Calculated properties

At the r2SCAN-D4//ωB97X-D3(BJ) level, the gas-phase dissociative ionization e⁻ + Cu(OtBu) → Cu⁺ + OtBu + 2 e⁻ (remark: not checked against measurements) shows a 0 K thermochemical threshold energy of 10.93 eV.

At the r2SCAN+rVV10 level, a 4-atom Cu cluster on Mo(110), with half a layer of O in threefold hollows (2×1) (lowest flat-lying form) shows a smallest Cu-Cu separation within the cluster of 2.27 Å, a shortest adsorbate–O(surface) distance of 1.96 Å, a net Bader charge of the cluster of 0.36 e, a ms of the cluster (Hirshfeld, net) of 0.0 μB and a cluster–substrate binding energy excluding the relaxation of the detached cluster (positive = bound) of 7.22 eV.

At the ωB97X-D3(BJ) level, gaseous Hf(OiPr)4⁺ (doublet, cation of: tetraisopropoxohafnium) shows a Hirshfeld charge on Hf of 0.89 e, a least positive Hirshfeld charge on one isopropoxo ligand of -0.10 e, a most positive Hirshfeld charge on one isopropoxo ligand of 0.42 e, a Hirshfeld spin population ρ_spin(Hf) of 0.01, a lowest Hirshfeld spin population on one isopropoxo ligand of 0.00 and a highest Hirshfeld spin population on one isopropoxo ligand of 0.96.

At the r2SCAN level, an excess Cu atom in borophosphosilicate glass with B/Si = 3/14 and P/Si = 2/14 (net charge +1, mean of the cells) (remark: the glass is a bond-switching model) shows a Bader charge of Cu in the initial state of the migration of 0.74 e, a total magnetization at the starting point of the migration path of 0 μB, a d_min(Cu–X), X = any atom, migration initial state of 1.85 Å and a strain energy of the glass in the initial state of migration of 0.55 eV.

At the ωB97M-V/C-PCM//B3LYP-D4 level, the Ge–Si bond-breaking reaction of the SiGe model cluster Ge(SiH3)(OH)2-SiH3 with HO2⁻ (O–O bond retained) in water (3 additional explicit waters, etchant concentration 1 mol/L, associative mechanism, alternative to the lowest-energy path located) (remark: this method missed its lab check; rough, as a constrained structure stands in for a saddle; ωB97M-V's barriers for Ge and SiGe are far above those from measured etch rates) shows an effective activation Gibbs energy at 25 °C (maximum rise above the lowest preceding minimum, reactants included) of 77.7 kJ mol⁻¹.

At the transition-state theory on r2SCAN+rVV10 level, one H2 molecule in amorphous SiO_x network with stoichiometry x = 1.5 (represented by Si44O66) (one amorphous cell, at its Si8O6 ring bottleneck, nearest atom 2.05 Å from the center in the gas-free matrix, minimum penetrant–matrix distance H–O 2.05 Å) (remark: not checked against measurements; the glass is a bond-switching model; uncertain by an order of magnitude or more; a real film may be far more permeable) shows a cell-specific log10 permeability (mol/(m s Pa), dilute gas, T = 25 °C) of -23.3, a cell-specific log10 permeability (mol/(m s Pa), dilute gas, T = 200 °C) of -19.6, a cell-specific log10 permeability (mol/(m s Pa), dilute gas, T = 400 °C) of -17.7 and a cell-specific log10 permeability (mol/(m s Pa), dilute gas, T = 900 °C) of -15.7.

According to r2SCAN+rVV10, pyridine adsorbed on a free monolayer of MoS2 (molecularly adsorbed at 0.72 per nm²) has a d_min(C_ads···S_surf), nonbonded of 3.38 Å.

According to transition-state theory on optB88-vdW//r2SCAN+rVV10, the reaction RuO4 → RuO4* (between the inhibitors) at a full inhibitor layer of butanoic acid (bound by nPrCOOH → C4H7O2* + ½ H2; 6.1 per nm²), less one molecule per cell, on clean Cu(111) (cell footprint 1.48 nm², gas pressure set to 10 Pa) (remark: not checked against measurements; from a constrained structure, not a true saddle; the adsorbed precursor is ionized, so this holds only at about one per cell; the inhibitors move aside, over an unknown barrier; the top may be a constrained point on the way into the layer; with estimated vibrations) has an Arrhenius activation energy of the surface reaction starting from the adsorbed state at 250 °C of 0.29 eV and a log10 of the forward rate constant from the adsorbed state (s⁻¹) at 250 °C of 9.2.

According to ωB97M-V/SMD//B3LYP-D4, the aqueous cleavage of the Si-N bond of Si(NH2)2(OH)-NHSiH3 (a cluster model of silicon nitride) by H2O2 (keeping its O-O bond) (explicit solvation by 3 further H2O, 1 mol dm⁻³ etchant, by an associative mechanism) (remark: this method missed its lab check; in ωB97M-V/SMD it lies below a neighboring minimum, so is no barrier from that side) has a Gibbs free energy of the second transition state (H transfer) relative to the separated reactants at 25 °C of 25.3 kJ mol⁻¹.

At the DD-PBE0 on HSE06 geometries level, a boron substitutional on silicon complexed with an oxygen substitutional on nitrogen (BSi–ON) in β-trisilicon tetranitride (#176) (charge -1, spin 1/2, on the N site with 3 Si at a mean 1.74 Å, about C1 symmetry, nucleus: Si with 4 N at 1.70 to 1.76 Å, 3.1 Å from the atom with the most spin) (remark: this charge is never the stable one) shows a net spin within the atom's Voronoi cell of 0.031 electrons.

At the PBEsol (partly with r2SCAN force constants) + T-matrix and Boltzmann transport level, a sodium substitutional on gallium (NaGa) in zinc blende gallium monoarsenide (-2 charge state, 1 × 10²⁰ defects per cm³, at 300 K within the relaxation time approximation, excluding scattering by free carriers) (remark: the same calculation in r2SCAN missed its lab check on dopants that give free carriers; the defect's scattering is probably a little low; rough, as an atom is too loosely held to be harmonic) shows a frequency below which phonons contribute 50% of κL of 2.0 THz and a phonon MFP Λ at κ_cum/κL = 50% of 74 nm.

According to r2SCAN + T-matrix and Boltzmann transport, a chromium substitutional on indium (CrIn) in bixbyite diindium trioxide (#206) (C2-symmetric In site, charge +1, 2 unpaired electrons, no free-carrier scattering, 1e20 defects/cm³) (remark: this method missed its lab check on dopants that give free carriers; the defect's scattering is probably a little low; leaves out scattering by the defect's spin or reorientation) has a lattice thermal conductivity at 300 K with defect scattering from force-constant changes only of 12.7 W m⁻¹ K⁻¹.

At the LDA level, Gd-substituted polar orthorhombic ZrO2 with Gd on 6.25% of cation sites and 1.56% of the O sites vacant to compensate it (one Zr30Gd2O63 quasi-random supercell as a single-domain (001) film, equibiaxial strain of +1%, Voigt axes set with 1 on the long axis and 3 on the polarization vector counted from the fluorite structure) (remark: not checked against measurements) shows an out-of-plane d33,f of a substrate-clamped film of -4.67 pm/V.

According to LAK on r2SCAN geometries, an H atom (neighbours In at 1.86 Å (which has 4 O), Zn at 1.87 Å (3 O), In at 2.27 Å (6 O); nearest O at 2.41 and 2.47 Å) at interstitial H (charge -1; as H on metal; nearest metals In at 1.9 Å, Zn at 1.9 Å, In at 2.3 Å, Ga at 3.1 Å and In at 3.3 Å) in amorphous InGaZnO4 of low density (4.75 g/cm³) (remark: such values missed their lab check, which had only other elements; a learned potential made the glass; usually not the lowest form at this charge; includes a lasting rearrangement of the glass) has a quadrupolar coupling C_Q(²H) of 0.034 MHz and an EFG tensor asymmetry of 0.68.

At the r2SCAN molecular dynamics level, the recoil ejection of Cl from the surface of H/Si(111) (initially one H atop each surface Si) with 0.9 × 10¹⁴ cm⁻² of the H replaced by Cl (outward normal impulse on an outermost chlorine atom bound to 1 surface silicon atom, recoil energy 4.894 eV, one trajectory in a 1.15 nm² simulation cell at 0 K) shows a restoring force F acting on the recoiling Cl atom at 10.29 fs of 2.59 eV/Å, a restoring force F acting on the recoiling Cl atom at 22.83 fs of 2.22 eV/Å, a restoring force F acting on the recoiling Cl atom at 38.23 fs of 1.67 eV/Å, a restoring force F acting on the recoiling Cl atom at 55.83 fs of 0.92 eV/Å and a restoring force F acting on the recoiling Cl atom at 80.03 fs of 0.33 eV/Å.

According to RPBE on rescaled r2SCAN geometries, a free-standing 0.74 nm thick (111) film of nickel monoaluminide (NiAl) (#221) (9 atomic layers, Al-terminated on both sides, ordered N adlayer of 7.1 atoms/nm² on the top surface) has a N(EF) per atom of the conductor of 0.799 states/(eV atom).

According to HSE06 on r2SCAN geometries, an In atom (bonded to 5 O and 1 H; to 6 O without the defect; 2.01 Å from the defect) at an O vacancy holding one H (charge +1; as H on metal; the missing O was bonded to 1 In and 2 Ga; nearest metals Ga at 1.7 Å, In at 2.2 Å, Ga at 2.4 Å, Ga at 2.7 Å and Ga at 3.5 Å) in amorphous In-Ga-O with In:Ga = 3:1 (remark: such values missed their lab check, which had only other elements; a learned potential made the glass) has a ¹¹⁵In C_Q of 143 MHz.

According to one-shot HSE06 on r2SCAN+rVV10 orbitals and geometries, an isolated slab with 5 metal-atom layers built from bulk ferroelectric Pca21 ZrO2 in the (111) orientation (spontaneous polarization along c, positive termination gains 2 F⁻ and negative termination has 2 O swapped for F, both per 46 Å²) (remark: not checked against measurements; the k-mesh can miss a band edge) has an ionization potential of the positively poled surface of 7.36 eV, an ionization energy of the negative polar surface of 7.35 eV, a depth of the conduction band minimum below the vacuum level of the positive polar face of 1.94 eV, a χ (P⁻ surface) of 1.93 eV and a calculated E_gap (counting any surface states) of 5.42 eV.

At the HSE06 + Boltzmann transport with a constant mean free path level, D019 Mg3Sn (after r2SCAN structural relaxation) (remark: the same calculation in r2SCAN missed its lab check) shows a Hall carrier density at 295 K from the absolute value of the average Hall coefficient of 3.23 ×10²² cm⁻³ and a Hall mobility per nm of mean free path at 295 K of 1.70 cm²/(V s).

At the r2SCAN level, Fe on Ir's site at the coherent twin boundary on (111) in iridium (Ir) (#225) shows an iron Bader net charge at the nearest site to the fault plane of 0.88 e, a shortest interatomic distance from Fe at the site adjacent to the fault plane (closest site) of 2.701 Å, a QTAIM charge of Fe at a site remote from the fault of 0.89 e, a shortest interatomic distance to Fe at a site far from the fault of 2.699 Å and a ΔV_rel at a site remote from the fault plane of -1.5 Å^3.

At the LC-ωPBE-D3(BJ)/SMD//B3LYP-D4 level, H3O⁺-mediated Ge–Te bond hydrolysis in GeH2(OH)–TeGeH3 (GeTe cluster model) in aqueous solution (3 further explicit waters, etchant at 1 mol/L, a second alternative to the lowest path found, direct path with no adduct) (remark: this method missed its lab check; the vibrations don't confirm a saddle; probably too high, as the hydronium must stay beside the bond) shows an effective activation Gibbs energy at 25 °C (maximum rise above the lowest preceding minimum, reactants included) of 108.9 kJ mol⁻¹.

At the r2SCAN + T-matrix and Boltzmann transport level, a phosphorus interstitial defect (P_i) in corundum (aluminum(III) oxide) (defects of charge +3 at 1×10²⁰ cm⁻³, no scattering by free electrons or holes, mean over crystal directions) (remark: this method missed its lab check on dopants that give free carriers; the defect's scattering is probably a little low) shows a phonon thermal conductivity at 200 K of 45.0 W m⁻¹ K⁻¹, a phonon thermal conductivity at 400 K of 20.6 W m⁻¹ K⁻¹ and a phonon thermal conductivity at 600 K of 14.3 W m⁻¹ K⁻¹.

According to PBE0-D3(BJ)/SMD//B3LYP-D4, the Si–Si cleavage step in silicon wet etching by aqueous HF2⁻ with NH4⁺ (cluster model Si(OH)3-SiH3) (reactants plus 3 explicit H2O, preformed etchant complex conc. 1 M, associative mechanism) (remark: this method missed its lab check) has a Gibbs free energy of association of the separated reactants into the reactant complex at 25 °C of 7.4 kJ mol⁻¹, a G(TS1) − G(separated reactants) for Si–F formation at 25 °C of 45.0 kJ mol⁻¹, a G_rel of the 1st intermediate (adduct, T = 25 °C, referenced to separated reactants) of 28.3 kJ mol⁻¹, a G_rel of the second TS (Si–Si bond rupture, 25 °C, zero at the isolated reactants) of 60.7 kJ mol⁻¹, a free energy of intermediate 2, with the bond cleaved and a new group on the centre, relative to the isolated reactants at 25 °C of 40.6 kJ mol⁻¹ and a ΔG(TS3) vs. separated reactants (Si–F formation, H transfer, 25 °C) of 81.7 kJ mol⁻¹.

According to HSEsol, a vacancy of Ge next to a vacancy of O in alpha-quartz GeO2 (P3121) (in its lowest form at each charge) (remark: the supercell may bias an open shell's anisotropy; not checked against measurements) has a lowest principal value of the elastic dipole tensor for q = +1, EF = E_VBM (positive = expansive) of -14.1 eV, an intermediate principal value of the force dipole tensor (elastic dipole, positive for dilation of the crystal) in the +1 charge state, EF at the valence band top of 0.4 eV and a largest principal elastic dipole component, q = +1, Fermi level referenced to and set at the VBM (positive sign for lattice dilation) of 3.2 eV.

According to HSE06, a lanthanum substitutional on hafnium (LaHf) in hafnon (hafnium(IV) silicate) (ground-state structure at each charge state q) (remark: the supercell may bias an open shell's anisotropy; not checked against measurements) has a strain derivative of the defect formation energy, dE_f/dε, for biaxial tension in the (001) plane, q = +1, EF at the VBM of -285 meV/%, a minimum ∂E_form/∂ε over orientations, uniaxial tension along [100] with lateral relaxation, charge state +1, Fermi level at Ev of -139 meV/% and a maximum strain derivative of the defect formation energy over orientations, uniaxial tension along [100], charge state +1, Fermi level at the VBM of -133 meV/%.

At the r2SCAN level, a Zn atom (bonded to 4 O; 3.52 Å from the defect) at interstitial H (charge -1; as a hydroxyl; nearest metals Zn at 2.4 Å, Zn at 2.6 Å, Zn at 2.6 Å, Ga at 2.7 Å and In at 2.7 Å) in non-crystalline In–Ga–Zn oxide with [In]:[Ga]:[Zn] = 1:1:4 (remark: such values missed their lab check; a learned potential made the glass; the structure isn't a minimum in HSE06; it may ionize in a larger cell; metals trap two of the electrons, and in HSE06 such forms are almost never as stable as charge +1) shows a ⁶⁷Zn NQCC (C_Q) of 13.1 MHz and an EFG tensor asymmetry of 0.80.

According to r2SCAN+rVV10, the reaction H* + H* → H2(g) (recombinative desorption) with one atom from each of two neighbouring top atoms that aren't dimerised (GeH-H and GeH-H) on hydrogen-covered germanium (001)-2×1 surface with its in-plane lattice parameter changed by −1.5% (A = 2.48 nm² per surface cell) has a TS distance between the two H atoms that become bonded of 0.76 Å, a TS bond length of the shorter of the two Ge–H bonds that are cleaved of 2.54 Å, a TS bond length of the longer of the two Ge–H bonds that are cleaved of 2.63 Å and a lower bound on ν_imag at the transition state of 332 cm⁻¹.

According to RPBE//rev-vdW-DF2, the reaction NH3* + Cl* → NH2* + HCl* on Si-terminated TiSi(210) (axes b < c < a) (remark: a lower minimum lies just before the saddle) has an activation barrier from reactants adsorbed at infinite separation of 1.75 eV.

According to PBEsol ΔSCF on r2SCAN+rVV10 geometries, a surface Co atom (bonded to 3 H and 9 Co; level with the surface's top heavy atom; one of 16 alike) of Co(0001), with a full layer of H in fcc hollows (remark: about the mean of a spin-split line) has a Co 2p3/2 binding energy shift relative to the substrate peak of -0.06 eV.

At the r2SCAN level, an In atom (bonded to 6 O; to 5 O without the defect; 2.81 Å from the defect) at interstitial H (charge -1; as a hydroxyl; nearest metals In at 2.6 Å, In at 2.6 Å, In at 2.7 Å, Ga at 2.8 Å and In at 2.8 Å) in non-crystalline In–Ga–Zn oxide with [In]:[Ga]:[Zn] = 2:2:1 (remark: not checked against measurements; a learned potential made the glass; it may ionize in a larger cell; metals trap two of the electrons, and in HSE06 such forms are almost never as stable as charge +1; without the cell's charged background, about 0.2 eV higher per unit of positive charge; with the core hole its sign may differ) shows an initial-state ΔBE(In 1s) vs. the In mean in the defect-free film of -0.35 eV and an initial-state ΔBE(In 1s) vs. the same atom without the defect of 0.19 eV.

According to PBE0-D3(BJ), the gas-phase reaction Zr(NMe2)4(NH3) → Zr(NMe2)4 + NH3 has a d(Zr-N) to the leaving ligand in the reactant of 2.551 Å, a total WMBO to the leaving ligand of 0.23, a relaxed force constant of the bond that breaks of 50 N/m, a total Bader charge of the departing ligand in the reactant complex of 0.04 e and a ΔE_elec for dissociation into unrelaxed fragments of 73 kJ mol⁻¹.

At the r2SCAN+rVV10 level, the reaction Si-O + NH3 → Si-NH2 + H-O of one molecule with one Si-O bond in low-k organosilicate glass (SiCOH) with a 1:3 CH3:Si ratio (Si30C10O55H30 supercell) (at the TS for cleavage of one typical Si–O bond (length 1.61 Å, Si–O–Si angle 132°, Si center bound to 4 O, departing O to 2 Si)) (remark: the glass is a bond-switching model) shows a Bader charge on Si at the site of attack of 3.24 e, a net Bader charge on the departing O of -1.54 e, a Bader effective charge of the N atom originating from the molecule of -1.54 e and a Bader charge of the transferred hydrogen of 0.64 e.